First-principles data

1. amorphous Ga-Zn oxide (Ga:Zn = 2:1), Zn atom (bonded to 4 O; 3.68 Å from the defect) at interstitial H (charge +1; as a hydroxyl; nearest metals Zn at 2.3 Å, Ga at 2.4 Å, Zn at 2.5 Å, Ga at 2.7 Å and Ga at 3.2 Å): r2SCAN meta-GGA (remark: such values missed their lab check; a learned potential made the glass; includes a lasting rearrangement of the glass) zinc-67 quadrupolar coupling C_Q 18.5 MHz, EFG asymmetry parameter η 0.86